DFT results

Q: What does ωB97M-V/SMD//B3LYP-D4 give for TiF₃-NH₂ + HO₂⁻ in water, Ti-N cleavage with the O-O bond of HO₂⁻ preserved (cluster model of the oxidized surface of a nitride of Ti) (with 3 extra explicit water molecules and 1 M etchant, route where the new group first attaches to the metal) (remark: this method missed its lab check; includes the metal's uptake of water; the metal may hold too few waters)?
A: The Gibbs free energy of the reactant complex relative to the separated reactants at 25 °C is -152.0 kJ mol⁻¹, the Gibbs free energy of the first transition state (Ti-O bond formation) relative to the separated reactants at 25 °C is -116.8 kJ mol⁻¹, the ΔG(INT) relative to isolated reactants (bond unbroken, new metal-bound group other than H₂O, T = 25 °C) is -147.9 kJ mol⁻¹, the ΔG_TS2 relative to the free reactants (Ti-N breaking, T = 25 °C) is -113.5 kJ mol⁻¹ and the ΔG(separated reactants → product complex) at 25 °C is -170.4 kJ mol⁻¹.

Q: What does ωB97M-V/C-PCM//B3LYP-D4 give for the reaction Si(OH)₃-SiH₂PH₂ + HF₂⁻ in water that cleaves the Si-Si bond (cluster model of P-doped silicon) (3 additional explicit water molecules, 1 M etchant, associative mechanism) (remark: this method missed its lab check)?
A: The Gibbs free energy of the reactant complex relative to the separated reactants at 25 °C is 5.1 kJ mol⁻¹, the free energy of TS1 (Si–F formation with H transfer) relative to the isolated reactants at 25 °C is 45.4 kJ mol⁻¹, the G(first intermediate, adduct) − G(separated reactants) at 25 °C is 30.5 kJ mol⁻¹, the Gibbs free energy of TS2 (Si–Si bond cleavage) relative to the separated reactants at 25 °C is 51.4 kJ mol⁻¹, the free energy of intermediate 2, with the bond cleaved and a new group on the centre, relative to the isolated reactants at 25 °C is 25.5 kJ mol⁻¹ and the ΔG(separated reactants → product complex) at 25 °C is -113.4 kJ mol⁻¹.

Q: What does r²SCAN-D4/SMD//B3LYP-D4 give for hydrolysis of the Ta–O bond in the Ta₂O₅ cluster model TaO(OH)₂-OTaO(OH)₂ by H2O in aqueous solution (3 extra explicit H2O, pure water, hydrolysis reaction) (remark: this method missed its lab check; includes the metal's uptake of water; the metal may hold too few waters; forms with a further bridge, which can be much lower, were left out)?
A: The Gibbs free energy of the reactant complex relative to the separated reactants at 25 °C is -94.5 kJ mol⁻¹ and the transition-state Gibbs energy measured from the separated reactants, for breaking of the Ta-O bond and transfer of H, 25 °C is -39.9 kJ mol⁻¹.

Task: estimate the r²SCAN-D4/SMD//B3LYP-D4 result for HF₂⁻/NH₄⁺ etching of the Si-H bond of SiF₃-H in water (explicit solvation by 3 extra waters, 1 molar etchant in preassociated form, associative channel) (remark: this method missed its lab check).
Answer: Gibbs free energy of the reactant complex relative to the separated reactants at 25 °C 29.0 kJ mol⁻¹, G(first intermediate, adduct) − G(separated reactants) at 25 °C 6.9 kJ mol⁻¹, Gibbs free energy of TS2 (Si–F bond formation) relative to the separated reactants at 25 °C 15.3 kJ mol⁻¹, relative free energy at 25 °C of the adduct formed as the second intermediate, with the sum of the isolated reactants set to zero -13.0 kJ mol⁻¹, Gibbs energy ΔG at 25 °C of the third intermediate (an adduct) referenced to infinitely separated reactants -26.1 kJ mol⁻¹ and free energy of the fourth TS referenced to the isolated reactants, Si-F forming, H transferred, T = 25 °C 1.2 kJ mol⁻¹

Task: estimate the ωB97M-V/SMD//B3LYP-D4 result for the aqueous cleavage of the Si-Ge bond of SiH2(GeH3)-GeH3 (a cluster model of SiGe) by OH⁻ (2 further explicit waters, etchant at 1 mol/L, associative path) (remark: this method missed its lab check).
Answer: Gibbs free energy of the reactant complex relative to the separated reactants at 25 °C 28.0 kJ mol⁻¹, Gibbs free energy of the first transition state (Si-O bond formation) relative to the separated reactants at 25 °C 41.3 kJ mol⁻¹, G(first intermediate, adduct) − G(separated reactants) at 25 °C 9.8 kJ mol⁻¹, ΔG_TS2 relative to the free reactants (Si-Ge breaking, T = 25 °C) 31.8 kJ mol⁻¹, free energy of intermediate 2, with the bond cleaved and a new group on the centre, relative to the isolated reactants at 25 °C -2.5 kJ mol⁻¹ and free energy of the H-transfer transition state TS3 relative to the isolated reactants at 25 °C 9.5 kJ mol⁻¹

Q: What does PBE0-D3(BJ)/SMD//B3LYP-D4 give for the cleavage of the Mo–O bond by aqueous HF₂⁻ in the MoO₂(OH)-OMoO₂OH cluster model of MoO₃ (with 3 extra explicit water molecules and 1 M etchant, route where the new group first attaches to the metal) (remark: this method missed its lab check; includes the metal's uptake of water; the metal may hold too few waters; forms with a further bridge, which can be much lower, were left out)?
A: The Gibbs free energy of the reactant complex relative to the separated reactants at 25 °C is -12.5 kJ mol⁻¹.

Q: What does r²SCAN-D4/SMD//B3LYP-D4 give for aqueous-phase Si–Ge bond scission by HF + H₃O⁺ in the SiGe model cluster SiH(GeH₃)(OH)-GeH₃ (explicit solvation by 3 extra waters, 1 molar etchant in preassociated form, associative channel) (remark: this method missed its lab check)?
A: The Gibbs free energy of the reactant complex relative to the separated reactants at 25 °C is 22.1 kJ mol⁻¹, the ΔG(separated reactants → TS1) for Si-F formation with 2 H transfers at 25 °C is 49.8 kJ mol⁻¹, the Gibbs free energy of the intermediate (adduct) relative to the separated reactants at 25 °C is 26.7 kJ mol⁻¹, the ΔG(separated reactants → TS2) for Si–Ge bond cleavage with 2 transfers of H at 25 °C is 93.5 kJ mol⁻¹ and the ΔG(separated reactants → product complex) at 25 °C is -75.0 kJ mol⁻¹.

Task: estimate the ωB97M-V/C-PCM//B3LYP-D4 result for the cleavage of the Ge–Si bond by aqueous HF₂⁻ in the Ge(SiH₃)(OH)₂-SiH₃ cluster model of SiGe (6 additional explicit water molecules, 1 M etchant, associative mechanism) (remark: this method missed its lab check).
Answer: Gibbs free energy of the reactant complex relative to the separated reactants at 25 °C 9.8 kJ mol⁻¹, G(first intermediate, adduct) − G(separated reactants) at 25 °C 38.8 kJ mol⁻¹, ΔG_TS2 relative to the free reactants (Ge-Si breaking, T = 25 °C) 135.8 kJ mol⁻¹, free energy of intermediate 2, with the bond cleaved and a new group on the centre, relative to the isolated reactants at 25 °C 135.4 kJ mol⁻¹, ΔG(separated reactants → TS3) at 25 °C with 2 H transfers in TS3 134.7 kJ mol⁻¹ and ΔG(separated reactants → product complex) at 25 °C -6.7 kJ mol⁻¹

Q: What does LC-ωPBE-D3(BJ)/SMD//B3LYP-D4 give for the aqueous cleavage of the In-As bond of In(OH)2(H2O)-AsH2 (a cluster model of InAs) by HF (1 further explicit water, etchant at 1 mol/L, a path on which the metal first binds the new group) (remark: this method missed its lab check; includes the metal's uptake of water; the metal may hold too few waters)?
A: The Gibbs free energy of the reactant complex relative to the separated reactants at 25 °C is -11.6 kJ mol⁻¹, the free energy of TS1 (In–F formation with H transfer) relative to the isolated reactants at 25 °C is 15.1 kJ mol⁻¹, the free-energy difference at 25 °C (first intermediate, with the bond intact and a non-water entering group attached to the metal, minus separated reactants) is -27.4 kJ mol⁻¹, the free energy of the second transition state (3 hydrogen transfers) with respect to the isolated reactants at 25 °C is 54.4 kJ mol⁻¹, the Gibbs free energy of the second intermediate (bond intact, new non-water ligand on the metal) relative to the separated reactants at 25 °C is 8.5 kJ mol⁻¹ and the G_rel of the 3rd TS (In-As bond-breaking step, T = 25 °C, zero at isolated reactants) is 19.7 kJ mol⁻¹.

Q: What does LC-ωPBE-D3(BJ)/SMD//B3LYP-D4 give for the aqueous cleavage of the Si-C bond of the corner unit SiH-CH₂ of the Si₄(CH₂)₆ cage, H-terminated at its other corners (cluster model of SiC), by HF₂⁻ (extra explicit H2O: 3, etchant: 1 mol/L, pathway: direct, no adduct) (remark: this method missed its lab check)?
A: The Gibbs free energy of the reactant complex relative to the separated reactants at 25 °C is 27.0 kJ mol⁻¹, the Gibbs energy of the transition state relative to the separated reactants (Si-F forming, Si-C breaking and H transfer, 25 °C) is 175.5 kJ mol⁻¹ and the ΔG(separated reactants → product complex) at 25 °C is -42.4 kJ mol⁻¹.

Task: estimate the LC-ωPBE-D3(BJ)/SMD//B3LYP-D4 result for Si-Si oxidation in the SiH₂(SiH₃)-SiH₃ silicon cluster model by H₂O₂(aq) (stepwise oxidation mechanism, +1 explicit H2O, 1 M etchant) (remark: this method missed its lab check).
Answer: Gibbs free energy of the reactant complex relative to the separated reactants at 25 °C 27.4 kJ mol⁻¹, Gibbs free energy of the first transition state (Si-O bond formation) relative to the separated reactants at 25 °C 144.4 kJ mol⁻¹, ΔG (separated reactants → intermediate, bond uncleaved, T = 25 °C) 139.6 kJ mol⁻¹, ΔG‡ of TS2 measured from the separated reactants at 25 °C (Si–O formation with Si–Si and O–O scission) 150.7 kJ mol⁻¹ and ΔG(separated reactants → product complex) at 25 °C -454.3 kJ mol⁻¹

Task: estimate the ωB97M-V/SMD//B3LYP-D4 result for the aqueous Sn(OH)-OSnOH + H₂O₂ reaction (Sn–O cleaved, etchant O–O bond preserved, SnO cluster model) (with 3 extra explicit water molecules and 1 M etchant, route where the new group first attaches to the metal) (remark: this method missed its lab check; includes the metal's uptake of water; the metal may hold too few waters; forms with a further bridge, which can be much lower, were left out).
Answer: Gibbs free energy of the reactant complex relative to the separated reactants at 25 °C -77.4 kJ mol⁻¹, Gibbs energy of the first transition state relative to the separated reactants (Sn-O forms, Sn-O breaks and H transfer, 25 °C) -59.4 kJ/mol, free-energy difference at 25 °C (first intermediate, with the bond intact and a non-water entering group attached to the metal, minus separated reactants) -78.4 kJ mol⁻¹, Gibbs free energy of the second intermediate (bond intact, new non-water ligand on the metal) relative to the separated reactants at 25 °C -67.7 kJ mol⁻¹, ΔG(TS3, Sn–O cleavage + H transfer) vs. separated reactants at 25 °C -40.3 kJ mol⁻¹ and ΔG(separated reactants → product complex) at 25 °C -69.5 kJ mol⁻¹

Q: What does r²SCAN-D4/SMD//B3LYP-D4 give for the aqueous cleavage of the Ga-N bond of Ga(OH)F(H2O)-NHGa(OH)2(H2O) (a cluster model of GaN) by HF2⁻ (3 further explicit waters, etchant at 1 mol/L, a path on which the metal first binds the new group) (remark: this method missed its lab check; includes the metal's uptake of water; the metal may hold too few waters; forms with a further bridge, which can be much lower, were left out)?
A: The Gibbs free energy of the reactant complex relative to the separated reactants at 25 °C is -7.9 kJ mol⁻¹, the Gibbs free energy of the first transition state (Ga-F bond formation) relative to the separated reactants at 25 °C is -0.4 kJ mol⁻¹, the free-energy difference at 25 °C (first intermediate, with the bond intact and a non-water entering group attached to the metal, minus separated reactants) is -40.4 kJ mol⁻¹, the Gibbs free energy of TS2 (Ga–F bond formation) relative to the separated reactants at 25 °C is -15.5 kJ mol⁻¹, the Gibbs free energy of the second intermediate (bond intact, new non-water ligand on the metal) relative to the separated reactants at 25 °C is -46.5 kJ mol⁻¹ and the ΔG(TS3, Ga–N cleavage + H transfer) vs. separated reactants at 25 °C is 19.1 kJ mol⁻¹.

Q: What does ωB97M-V/SMD//B3LYP-D4 give for the aqueous oxidation of the Si-H bond of Si(OSiH3)2(SiH3)-H (a cluster model of silicon's native oxide) by H2O2 with F⁻ (1 mol dm⁻³ preassociated etchant, 3 further water molecules treated explicitly, oxidation in more than one elementary step) (remark: this method missed its lab check)?
A: The Gibbs free energy of the reactant complex relative to the separated reactants at 25 °C is 33.8 kJ mol⁻¹, the free energy of TS1 (Si–O formation with H transfer) relative to the isolated reactants at 25 °C is 48.2 kJ mol⁻¹, the Gibbs free energy of the intermediate (adduct) relative to the separated reactants at 25 °C is 42.1 kJ mol⁻¹, the Gibbs energy at 25 °C of the second activated complex (formation of H–O, scission of Si–H and O–O, transfer of hydrogen) taking the separated reactants as zero is 89.2 kJ mol⁻¹ and the ΔG(separated reactants → product complex) at 25 °C is -435.5 kJ mol⁻¹.

Q: What does LC-ωPBE-D3(BJ)/SMD//B3LYP-D4 give for the aqueous cleavage of the Ge-Si bond of GeH2(SiH3)-SiH3 (a cluster model of SiGe) by water (2 further explicit waters, in pure water, direct path with no adduct) (remark: this method missed its lab check)?
A: The Gibbs free energy of the reactant complex relative to the separated reactants at 25 °C is 23.1 kJ mol⁻¹, the G(TS) − G(separated reactants) at 25 °C for forming Ge-O, breaking Ge-Si and transferring H is 224.0 kJ mol⁻¹ and the ΔG(separated reactants → product complex) at 25 °C is 37.0 kJ mol⁻¹.

Task: estimate the LC-ωPBE-D3(BJ)/SMD//B3LYP-D4 result for the aqueous cleavage of the Sn-O bond of SnF3-OSn(OH)3 (a cluster model of SnO2) by HF (3 further explicit waters, etchant at 1 mol/L, a path on which the metal first binds the new group) (remark: this method missed its lab check; includes the metal's uptake of water; the metal may hold too few waters; forms with a further bridge, which can be much lower, were left out).
Answer: Gibbs free energy of the reactant complex relative to the separated reactants at 25 °C -138.8 kJ mol⁻¹, free energy of TS1 (Sn–F formation with H transfer) relative to the isolated reactants at 25 °C -99.7 kJ mol⁻¹, ΔG(INT) relative to isolated reactants (bond unbroken, new metal-bound group other than H₂O, T = 25 °C) -175.2 kJ mol⁻¹, ΔG_TS2 relative to the free reactants (Sn-O breaking, T = 25 °C) -104.7 kJ mol⁻¹ and ΔG(separated reactants → product complex) at 25 °C -145.6 kJ mol⁻¹